1. adsorbed CCHCHCHC on Si-terminated TaSi2(10-12): rev-vdW-DF2 q_Bader(ads) -3.41 e, ΔΦ upon adsorption (1 adsorbate per 1.53 nm²) -0.38 eV, highest-frequency harmonic mode of the adsorbate 3025 1/cm
2. Sn(NMe2)4 adsorbed on bare Si0.5Ge0.5(100), with buckled dimers (p(2×2)), coverage 0.82 per nm², intact: r2SCAN+rVV10 (remark: one random arrangement of the alloy; at best metastable, as a reacted form is lower in r2SCAN+rVV10) total Bader charge summed over the adsorbate atoms, net of nuclear charge -0.15 e, VL shift upon adsorption -1.10 eV
3. BCl2(ads) on Mo(110): rev-vdW-DF2 (remark: some starts fell apart, so it may be short-lived) q_Bader(ads) -0.86 e, ΔΦ upon adsorption (1 adsorbate per 1.12 nm²) -0.10 eV, highest-frequency harmonic mode of the adsorbate 632 1/cm
4. adsorbed WCl5 on rutile TiO2(110) after chlorination to 2.6 terminal plus 2.6 bridging Cl per nm², coverage 0.87 per nm², intact: r2SCAN+rVV10 (remark: the gap nearly closes, so it's sensitive to the cell and method) total Bader charge summed over the adsorbate atoms, net of nuclear charge -0.01 e, VL shift upon adsorption 0.17 eV, absolute Hirshfeld spin moment of the adsorbate 0.94 μB
5. Ti(CH3CH(CH2)CH3)I3 adsorbed on Al-terminated γ-TiAl(110): rev-vdW-DF2 q_Bader(ads) -1.55 e, ΔΦ upon adsorption (1 adsorbate per 1.37 nm²) 0.11 eV, highest-frequency harmonic mode of the adsorbate 3010 1/cm
6. CCH2CH2C(ads) on Ir(211): rev-vdW-DF2 q_Bader(ads) -0.43 e, ΔΦ upon adsorption (1 adsorbate per 1.09 nm²) -0.55 eV, highest-frequency harmonic mode of the adsorbate 2962 1/cm
7. MoO2Cl2 adsorbed on bare In0.5Ga0.5As(110), coverage 0.69 per nm², intact: r2SCAN+rVV10 (remark: the alloy is an ordered stand-in) total Bader charge summed over the adsorbate atoms, net of nuclear charge -0.53 e, VL shift upon adsorption 0.32 eV
8. H2O adsorbed at the fluorinated (10-10) face of wurtzite ZnO, 11.9 F per square nanometre, coverage 0.75 per nm², intact: r2SCAN+rVV10 (remark: the surface is metastable, as it has a lower form) total Bader charge summed over the adsorbate atoms, net of nuclear charge 0.05 e, VL shift upon adsorption -0.14 eV